Calculated properties

At the RPBE + transition-state theory with a kT/h prefactor level, a regular Hf-O bond near the interface of orthorhombic Hf0.5Zr0.5O2(100) on amorphous Al2O3 (0.0 Å into the amorphous Al2O3 from interface 1, total charge 0, reaction: among the atoms of Hf-O + H2O, a step that breaks Al-O, Al-O, Al-O and O-H and forms Zr-O, Hf-O, Al-O, Al-O, Al-O and O-H) (remark: one path at one site in one model; a more direct path may be much lower; not checked against measurements) shows a log10 of the ZPE-corrected forward rate constant in s⁻¹ at 125 °C of -3.8, a log10 of the ZPE-corrected forward rate constant in s⁻¹ at 400 °C of 3.3, a log10 of the ZPE-corrected reverse rate constant in s⁻¹ at 125 °C of 0.7 and a log10 of the ZPE-corrected reverse rate constant in s⁻¹ at 400 °C of 5.9. According to HSE, P on Al's site in wurtzite AlN [P63mc] (net spin 0 μB at charge 0 and 1 μB at charge -1) (remark: one charge is never the lowest (negative U); such energies were too low in their lab check) has an optical ionization energy (vertical) for electron detrapping from charge -1 of 2.64 eV and an Eem for hole capture at q = -1 (vertical, if radiative) of 2.95 eV. According to B2GP-PLYP-D3(BJ)//ωB97X-D3(BJ), gaseous YEt2(OH) (name: diethyl(hydroxo)yttrium) (remark: not checked against measurements) has a first vertical ionization energy of 7.66 eV, an adiabatic ionization potential with rearrangement of the cation of 6.97 eV, an electron affinity (adiabatic, anion rearranged) of 0.45 eV and a VDE of the rearranged anion of 0.76 eV. According to RPBE//r2SCAN+rVV10, the reaction As4(g) → As4* (adsorption of a growth species) on bare AlSb(110) surface (1.61 nm² cell) (remark: not checked against measurements) has an adsorption energy E_ads (negative if bound) of -0.02 eV. At the r2SCAN+rVV10 on rescaled PBEsol geometries level, adsorbed atomic F on the (111) surface of Rh [Fm-3m] (unreconstructed, with the B step (close-packed, with a triangular microfacet), on the vicinal (332) surface with terraces 12.3 Å wide, one F per 8.0 Å of step, with F at the step, bonded to 2 Rh of the step's edge) (remark: not checked against measurements; run without spin, though the metal is nearly magnetic) shows a relative energy ΔE with respect to the most favorable terrace site of -0.31 eV. At the r2SCAN+rVV10 level, the (001) surface of monoclinic WO3, bare at first, then loaded with 2.8 HBr per nm² (1.08 nm² cell) shows a mean QTAIM (Bader) atomic charge of added H bonded to 1 O of 0.62 e and a mean bonded H-O interatomic distance, added H attached to 1 O of 0.988 angstrom. According to a mean-field microkinetic model on optB88-vdW//rev-vdW-DF2 (worse than guessing on published processes), the thermal Cu(hfac)(cod)/N2O ALD process for Cu on Cu(111) (doses: 10 Pa for 2 s then 100 Pa for 10 s, with 5 s purges, cod: 1,5-cyclooctadiene, hfac: hexafluoroacetylacetonate) (remark: this model missed its lab check; the precursor already loosens a ligand as it lands; the model has no sink for the precursor's carbon, so any that stays limits growth; saturation is unsure, as dense layers rebuild the surface; no growth of Cu, with solid Cu2O favoured; that may be false, as this functional puts deposition too far uphill) has a net growth per cycle (GPC) of Cu at 400 °C of 0.00 atoms/nm². According to r²SCAN, (111) cleavage through a layer of substitutional W on Ir sites in iridium (Ir) [Fm-3m] (3.91 W per nm² or 1 per 4 primitive cells of the plane, neutral cell, cut between atomic planes 2.22 Å apart) (remark: not checked against measurements) has a change in rigid work of separation per W atom relative to the pure crystal of 0.60 eV, an ideal cleavage strength (rigid separation) of 44.6 GPa and a relative change in maximum cleavage stress compared with the pristine crystal of 5.0 %.